Task: estimate the r2SCAN meta-GGA result for Fe on Ti's site at the top of the slip by 1/3[-12-10] on (10-10) in Ti (space group P63/mmc) (remark: this method probably overstates the magnetism).
Answer: μ(Fe) at the nearest site to the fault plane 2.63 μ_B and magnetic moment of Fe far from the fault 2.90 μ_B

Q: What does PBEsol on r²SCAN geometries give for Fe migration by the vacancy mechanism in Ti2CN (space group I41/amd) (an ordered alloy, on Ti's site, paired with a vacancy of Ti)?
A: The μ(Fe) at the transition state is 1.26 μ_B.